Within evGW0@r2SCAN, AlB4N5 (I-4m2, No. 119) (+1% [110] uniaxial strain) is found to have a calculated smallest direct gap of 5.279 eV.
ordered Rb0.5K0.5F (Fm-3m, No. 225) was studied in PBEsol, where its calculated smallest direct gap equals 6.436 eV.